gas-phase reaction YCl3(thf) → YCl3 + THF, thf: tetrahydrofuran by a collision-limit estimate on ωB97M(2)//PBE0-D3(BJ) (remark: not checked against measurements) -> upper-limit estimate of log10(k$_∞$ / s⁻¹) at T = 200 °C 0.5, upper-limit estimate of log10(k$_∞$ / s⁻¹) at T = 300 °C 3.5, upper-limit estimate of log10(k$_∞$ / s⁻¹) at T = 400 °C 5.6